Calculated properties

Ge hopping along Si⁰-Si³⁺-O at a Si(110)/SiO2 interface, model A (entry 1: Si-Si 2.33 Å, Si-O-Si 125°); PET-MAD (a learned potential); net energy change on hopping: -0.146 eV; activation energy for migration: 0.21 eV
interfacial C in -6.0%-strained Si(111)/SiO₂ (hop path Si⁰→Si³⁺→O, model A, entry #80: r(Si–Si) = 2.39 Å, θ(Si–O–Si) = 152°); PET-MAD (a learned potential); net energy change on hopping: 2.41 eV; activation energy for migration: 3.11 eV
B hopping along O-Si⁴⁺-O at a thick rough Si(001)/SiO2 interface, model C (around 24: Si-O-Si 136° and 125°) at -2.0% strain with charge +1; PET-MAD (a learned potential); net energy change on hopping: -0.344 eV; activation energy for migration: 2.50 eV
As migration in charge state -1 along the Si⁰–Si²⁺–O path at the Si(110)/SiO₂ interface (model A, entry 40, Si–Si bond length 2.33 Å, Si–O–Si bond angle 145°); PET-MAD (a learned potential); net energy change on hopping: 1.21 eV; activation energy for migration: 2.24 eV
P diffusion step along O-Si⁴⁺-O in a-SiO₂ (model A, site 79, θ(Si-O-Si) = 137°, 138°); PET-MAD (a learned potential); net energy change on hopping: 0.047 eV; activation energy for migration: 1.56 eV
Si hopping along O-Si⁴⁺-O in amorphous SiO2, model E (around 31: Si-O-Si 120° and 120°); PET-MAD (a learned potential); net energy change on hopping: -0.0713 eV; activation energy for migration: 1.32 eV
O hop across the O-Si⁴⁺-O unit at site 123 (Si-O-Si bridges of 155° and 147°) in model A of amorphous SiO₂; PET-MAD (a learned potential); net energy change on hopping: 0.0584 eV; activation energy for migration: 1.63 eV
O–Si(IV)–O hop of nitrogen around site 33 (∠Si–O–Si = 126° and 155°) in model C of amorphous SiO₂; r2SCAN (VASP, on a learned potential's structure); net energy change on hopping: 0.415 eV; activation energy for migration: 2.92 eV
S jump along Si(1+)-Si(1+)-O at the SiO₂/Si(110) interface (model D, entry 17: 2.40 Å Si-Si bond, 128° Si-O-Si angle); PET-MAD (a learned potential); net energy change on hopping: 1.91 eV; activation energy for migration: 3.52 eV